First-principles data

A (010)-oriented surface of NaO in Immm (d_slab = 12.1 Å) was studied in HSEsol, where its electron affinity χ equals 1.78 eV. The point defect V_{Ge}[0] (site 1 of 4) in SnGe6Si in Amm2 (32-atom supercell, elemental reference states) was studied in DFT-r2SCAN, where its defect formation enthalpy ΔHf equals 2.22 eV. Within DFT-r2SCAN, a (001)-oriented surface of BaMoO4 in P2_1/m (d_slab = 14.9 Å) is found to have an IP of 5.96 eV. A sheet of TaWS4 in Pmmn (2 layers) was studied in r2SCAN+D3(BJ)+SOC, where its cleavage energy equals 0.50 J m-2. Within DFT-PBEsol, the point defect Co_{Au} in LaAuO3 in P2_1/m (1 out of 6) is found to have a substitutional energy of -1.20 eV. Ti2NbNi3Cu3Al3 in Imm2 was studied in r2SCAN+rVV10, where its D(E) averaged from about 0.4 eV below to about 0.4 eV above EF equals 0.349 states/eV per atom and its energy of mixing ΔE_mix (reference states: TiNiCuAl and NbNiCuAl, both in space group F-43m) equals -15.67 meV/atom. The point defect Nb_{Sc} in scheelite-type ScVO4 (1 out of 8) was studied in r2SCAN+D3(BJ)-ATM, where its substitutional energy equals 2.71 eV. Within r2SCAN+D3(BJ)-ATM, the point defect V_{O}[0] (site 1 of 7) in Cd2P2O7 in P-1 (44-atom supercell, elemental reference states) is found to have a defect formation enthalpy ΔHf of 4.35 eV. Within r2SCAN+D3(BJ), the point defect V_{Se}[0] (site 1 of 3) in NbW3S2Se6 in Imm2 (24-site supercell) is found to have an avg. 1NN radial relaxation around the defect (+ outward, − inward) of -0.125 Å and a maximum host-atom displacement Δr_max of 0.159 Å. Within GAM, a (010)-oriented surface of GaAl4PAs4 in Cm (d_slab = 6.0 Å) is found to have a surface energy of 0.69 J m-2. The point defect Co_{Ni} in Ti4NiCu in P4/mmm (1 out of 4) was studied in MACE-MPA-0 (machine-learned potential), where its substitutional energy equals 0.10 eV. The (010) surface of SrLa5Ag6 in Cmmm (8.0 Å film) was studied in DFT-r2SCAN, where its D(E) averaged from about 0.2 eV below to about 0.2 eV above EF equals 1.052 states/eV per atom. A (100) film of Sr4Sb2N (about 10 Å thick (on the ordered crystal's own axes), with P for the outermost Sb) was studied in HSEsol+SOC, where its D(E) averaged from about 0.2 eV below to about 0.2 eV above EF equals 0.805 states/eV per atom. Within HSE06+D3, a sheet of Hf3TiS4Se4 in Cm (2 layers) is found to have a theoretical band gap of 1.01 eV. Within r2SCAN+rVV10, a (100)-oriented surface of AgCd2AlO4 in I-42m (d_slab = 10.1 Å) is found to have a theoretical band gap of 0.63 eV. Within DFT (LDA), Zn substituting for Ge (site 1 of 2) in Ti2Ge in P31m (1 in 9) (remark: doubtful: it includes the strain energy of another functional's geometry) is found to have a substitutional energy of 2.06 eV.